## diamond cubic silicon, substitutional tantalum dopant, charge -1, spin 1, about Td symmetry, nucleus: Ta with 4 Si at 2.49 Å, part of the defect and with the most spin
HSE06 results
spin density integrated over the atom's Voronoi cell: 1.245 electrons
s-orbital spin population in the atom's PAW sphere: 0.221 electrons
l = 1 component of the spin population in the atom's PAW sphere: -0.002 electrons
d-projected spin magnetization within the atom's PAW sphere: 0.941 electrons
Nf↑ − Nf↓ in the atom's PAW sphere: -0.001 electrons

## beta-silicon nitride [P6_3/m], vacancy-hydrogen pair (V_N–H_i), charge -3, spin 1/2, on the N site with 3 Si at a mean 1.74 Å, about Cs symmetry, nucleus: Si with 3 N at 1.83 Å and 1 Si at 2.38 Å, 2.38 Å from the atom with the most spin, mean of 2 alike
HSE06 results
spin density integrated over the atom's Voronoi cell: 0.194 electrons
s-orbital spin population in the atom's PAW sphere: 0.009 electrons
l = 1 component of the spin population in the atom's PAW sphere: 0.041 electrons
d-projected spin magnetization within the atom's PAW sphere: 0.026 electrons

## α-quartz silica [P3_221], tin-oxygen pair (Sn_Si–O_i), charge +1, spin 1/2, about C1 symmetry, nucleus: Si with 4 O at 1.60 to 1.62 Å, 4.33 Å from the atom with the most spin
r2SCAN on HSE06 geometries results
spin density integrated over the atom's Voronoi cell: 0.000 electrons

## 4H-silicon carbide [P6_3mc], nitrogen at an interstitial site, 4H polytype, charge 0, spin 1/2, about Cs symmetry, nucleus: Si with 4 C at 1.85 to 1.89 Å, 4.4 Å from the atom with the most spin, mean of 2 alike
DD-PBE0 on HSE06 geometries results
spin density integrated over the atom's Voronoi cell: 0.008 electrons

## monoclinic hafnium oxide, substitutional silicon on the hafnium site, charge +1, spin 1/2, about C1 symmetry, nucleus: Si with 5 O at 1.71 to 1.88 Å, part of the defect, 2.76 Å from the atom with the most spin
DD-PBE0 on HSE06 geometries results
spin density integrated over the atom's Voronoi cell: -0.007 electrons

## ordered Hf0.5Zr0.5O2 [Pc], substitutional copper on the hafnium site, polar orthorhombic phase, Hf and Zr in alternate (001) planes, charge +1, spin 2, about C1 symmetry, nucleus: Hf with 7 O at 2.09 to 2.21 Å, 3.82 Å from the atom with the most spin
HSE06 results
remark: this charge is never the stable one; a lower, rearranged state exists
spin density integrated over the atom's Voronoi cell: -0.013 electrons
s-orbital spin population in the atom's PAW sphere: -0.001 electrons
l = 1 component of the spin population in the atom's PAW sphere: -0.001 electrons
d-projected spin magnetization within the atom's PAW sphere: -0.013 electrons